Simulation summary

| Formula | Symmetry | System | Theory | Remark | Result | experiment |
|---|---|---|---|---|---|---|
| ordered ZnS0.4Se0.6(100) slab | I-4m2, tetragonal | 8.0 Å thin film | DFT (PBE) | - | mean distance to the nearest neighbour 2.359 Å; distance between the film's outermost nuclei 6.548 Å; shortest distance between two atoms 2.299 Å | - |
| ferroelectric LiNbO3 | R3c, rhombohedral | - | HSE06@PBE | - | calculated smallest direct gap 5.591 eV | smallest direct gap = 3.8 eV (single crystal, optical absorption) |
| NiAg | R-3m | (10-10) surface, 4.7 Å film | EAM (force field) | - | surface energy 1.16 J/m² | - |
| BaSr2Ti3O9 | P-3m1, trigonal | v(Ti)× defect (site 1 of 2), 30-atom supercell | DFT (PBEsol) | - | mean outward shift of the defect site's first shell of neighbours 0.128 Å; largest shift of a host atom 0.166 Å | - |
| MgZn2Te3(100) slab | Imm2, orthorhombic | 6.5 Å thin film | DFT-LDA | doubtful: it includes the strain energy of another functional's geometry | surface energy 0.43 J/m² | - |
| CsSbO3 | Pm-3m, cubic | Sn(Sb) defect, 1 in every 8 substituted | LAK | - | calculated gap between filled and empty levels 0.000 eV | - |
| NiAs-type CrSb(10-10) slab | - | 10.4 Å thin film | DFT-LDA | - | magnetic moment 1.48 μB per atom | - |
| GeSiN2O | P21, monoclinic | - | HSE06@PBE | - | calculated band gap 5.37 eV | - |
| ZnCdS2 | P-4m2 | - | PET-OMat-S+D3(BJ) (machine-learned potential) | - | energy of mixing from ZnS and CdS in the F-43m structure 16.35 meV/atom | - |
| GaS | R-3m, rhombohedral | nanosheet, 4 monolayers | PBEsol+D3(BJ) | - | cleavage energy 0.46 J/m² | - |
| ordered In0.25Ga0.75As | Cm, monoclinic | - | DFT (PBEsol) | doubtful: it includes the strain energy of another functional's geometry | formation energy -0.27 eV per atom | - |
| Heusler VMn2Al | - | Ga(Al) defect, doped with 12.5% gallium | DFT (PBEsol) | doubtful: the average over energy may be far from the value at the Fermi level itself, and can even change the other way | spin polarisation near the Fermi level -75.76 % | - |
| Sr2MgB2O6 | C2/m | (100) surface, 8.0 Å film | DFT (PBEsol) | - | ionization energy 4.43 eV | - |
| ordered In0.75Ga0.25S | P3m1, trigonal | Al(In) defect (site 3 of 3), 1 in every 12 substituted | MACE-MPA-0+D3(BJ) (machine-learned potential) | - | substitution energy -0.52 eV | - |
| MgNiF4(100) slab | Cmmm, orthorhombic | 13.2 Å thin film | DFT (PBEsol) | - | largest spin moment on one atom 1.727 μB | - |
| cotunnite-type CaH2 | Pnma | Ba substituting for Ca, 1 in 8 | DFT (PBEsol) | - | lattice constant a 5.924 Å; lattice constant b 3.625 Å; lattice constant c 6.815 Å; mean distance from the doped site to its 9 nearest neighbours 2.581 Å; change in volume per atom 6.805 % | - |